DFT results

formula & system & theory & remark & result \\
\hline
clean silicon (001) 2×1 surface under an equibiaxial in-plane strain of −3.0% & reaction C (adatom) + Si (top layer) → C (top layer) + Si (adatom) (an adatom's exchange into the top layer), in-plane supercell area 2.22 nm² & RPBE//r²SCAN+rVV10 & not checked against measurements & reaction energy (negative = exothermic) -0.53 eV \\
gaseous CFBr2 & name: dibromofluoromethyl radical & ωB97M-V without VV10//ωB97X-D3(BJ) & not checked against measurements & mean electronic polarisability at zero frequency 8.68 Å3 \\
Pca2₁ Hf$_{0.5}$Zr$_{0.5}$O$_{2}$ with 12.5% In on cation sites, compensated by vacancies on 3.12% of O sites & cell and ions relaxed to zero stress, single Hf$_{14}$Zr$_{14}$In$_{4}$O$_{62}$ SQS cell, single-domain state, 1 along the long axis, 3 along P measured from the fluorite phase & hybrid DFT (HSE06) & not checked against measurements; functionals disagree widely & e33 piezoelectric coefficient -0.79 C/m² \\
NMe3 adsorbed on Mo(110), with half a layer of O in threefold hollows (2×1) & undissociated, 0.89 molecules/nm² & vdW-DF2 & not checked against measurements & ΔE$_{ads}$ (negative means binding) -0.77 eV \\
surface reaction SiH$_{3}$OCH(CH$_{2}$N(CH$_{3}$)$_{2}$)(CH$_{3}$)(ads) → dmap(ads) + SiH$_{3}$(ads) on δ-Ni$_{2}$Si(100) (Ni termination, b < a < c) & dmap: 1-dimethylamino-2-propoxide & rev-vdW-DF2 & not checked against measurements & energy change of the surface reaction, each species adsorbed on its own -0.01 eV \\
the reaction MoO(OH)Br2* + H* → MoOBr2* + H2O* on Si-terminated tetragonal MoSi2(112) & - & optB88-vdW//rev-vdW-DF2 & the same calculation in rev-vdW-DF2 missed its lab check; the surface itself rearranges; only an estimate, as no saddle converged; further bonds break past the saddle & barrier height from the separately adsorbed reactants 1.01 eV \\
pristine (100) surface of TiN & (1-ethyl-1,4-cyclohexadiene)(ethylbenzene)ruthenium adsorbed on a full inhibitor layer of acetic acid (bound by AcOH → C2H3O2* + ½ H2; 5.6 per nm²), in-plane cell area 1.78 nm² & transition-state theory on optB88-vdW//r²SCAN+rVV10 & not checked against measurements; its electronic state is in doubt; with estimated vibrations & log10 of the molecular desorption rate constant in s⁻¹ at 150 °C 11.5; log10 of the molecular desorption rate constant in s⁻¹ at 250 °C 12.9 \\
the gas-phase dissociative ionization e⁻ + WSCl2 → WCl2 + S⁺ + 2 e⁻ & - & r²SCAN-D4//ωB97X-D3(BJ) & not checked against measurements; a ground state's spin is unsure & 0 K thermochemical limit for the reaction 16.11 eV \\